(101) surface of α-cristobalite SiO2 with a single-silanol density of 4.9 nm⁻², C atom (in CH3Cl3Ta; bonded to 3 H and Ta) of the adsorbed product of the step O-TaCl4* + AlMe3 → O-TaMeCl3* + AlMe2Cl (earlier: TaCl5 binds at O-H and loses Cl as HCl), coverage = 0.61/nm2
functional: PBEsol ΔSCF on r²SCAN+rVV10 geometries
remark: its lab check passed, but had no case like this; the product may have lower forms
core-level C 1s binding energy (from the vacuum level of the adsorbate-free surface, calibrated to one measured line): 289.60 eV